La₂CaSbN (space group P4/mmm) was studied in SG4, where its ΔEf equals -1.08 eV/atom.
Within GGA-PBEsol, In₂Pd₃Sc₂ (space group R3̄m) is found to have a ΔEf of -0.75 eV/atom.